Computed values

With DFT-LDA, we obtain for Cs2BaSrTe2F2 (space group P4mm) (remark: doubtful) a hole effective mass (harmonic mean over directions) of 1.063 m₀. With DFT-LDA, we obtain for CdNa$_2$S$_2$Se$_2$Si (space group C2) a hole effective mass (harmonic mean over directions) of 0.721 m₀ and an energy relative to the composition-weighted average of Na$_2$CdSiSe$_4$ and Na$_2$CdSiS$_4$ in their I$\bar{4}$2m forms of 3.153 meV/atom. With r2SCAN+D3(BJ), we obtain for Hf$_2$S$_4$Se$_2$Ti (space group C2/m) a hole effective mass (harmonic mean over directions) of 0.263 m₀. With rev-vdW-DF2, we obtain for the zirconium tin sulfide ZrSn$_3$S$_8$ (space group P2/m) a hole effective mass (harmonic mean over directions) of 0.467 m₀. With r²SCAN, we obtain for Ca5As4P4 (space group C2/m) a hole effective mass (harmonic mean over directions) of 0.597 m₀. With r²SCAN, we obtain for Ag$_2$Al$_2$STe$_3$ (space group C2) a hole effective mass (harmonic mean over directions) of 0.351 m₀, a Voigt–Reuss–Hill shear modulus of 18.10 GPa, an E$_{Hill}$ of 48.49 GPa, a Hill-averaged Poisson ratio of 0.340, a polycrystalline longitudinal elastic wave velocity v$_l$ of 3.834 km s⁻¹ and a shear sound speed (polycrystalline) of 1.889 km s⁻¹. Calculations on a free-standing 2D crystal of PSi (space group R3m) (number of layers: 2) with PBEsol+D3(BJ) yield a hole effective mass (harmonic mean over directions) of 5.582 m₀. Calculations on a free-standing 2D crystal of In$_2$SeTe (space group P$\bar{3}$m1) (number of layers: 2) with DFT-LDA yield a hole effective mass (harmonic mean over directions) of 1.444 m₀. Calculations on a sheet of CaTlSCl (space group R3m) (1 layer) with rev-vdW-DF2 yield a hole effective mass (harmonic mean over directions) of 5.285 m₀. Calculations on Sr3As2 (space group Immm) with r²SCAN yield a hole effective mass (harmonic mean over directions) of 0.753 m₀. With GGA-PBEsol, we obtain for AgAu$_3$Hg$_4$SSe$_3$ (space group P1) a hole effective mass (harmonic mean over directions) of 0.234 m₀ and an energy relative to the composition-weighted average of AgAu$_3$Hg$_4$S$_4$ and AgAu$_3$Hg$_4$Se$_4$ in their P$\bar{1}$ forms of 2.364 meV/atom. Calculations on Ge$_3$O$_8$Zn$_2$ (space group C2/m) with DFT-LDA (remark: doubtful) yield a hole effective mass (harmonic mean over directions) of 1.577 m₀.